{"compound": "Br2 Ca1 Pb1 Se2 Tl2", "space_group": "R3m", "system": "under +3.6% shear between [0001] and [11-20]", "method": "optB88-vdW", "directionally averaged hole effective mass (harmonic mean) [m0]": 0.385}
{"compound": "CsAg2TlSe2", "space_group": "P-3m1", "method": "GAM", "directionally averaged hole effective mass (harmonic mean) [m0]": 0.613, "G_VRH [GPa]": 11.32, "Young's modulus (Voigt–Reuss–Hill average) [GPa]": 29.12, "elastic modulus C11 [GPa]": 49.70, "elastic modulus C12 [GPa]": 22.43}
{"compound": "Cl3 Si1", "space_group": "R-3", "system": "under +2.25% shear between [1-100] and [11-20]", "method": "rev-vdW-DF2", "remark": "doubtful", "directionally averaged hole effective mass (harmonic mean) [m0]": 2.379}
{"compound": "Au3NbSe3Te", "space_group": "R3m", "method": "GGA-PBEsol", "directionally averaged hole effective mass (harmonic mean) [m0]": 0.359, "G_VRH [GPa]": 18.66, "Young's modulus (Voigt–Reuss–Hill average) [GPa]": 47.58, "elastic modulus C11 [GPa]": 62.29, "elastic modulus C12 [GPa]": 22.42}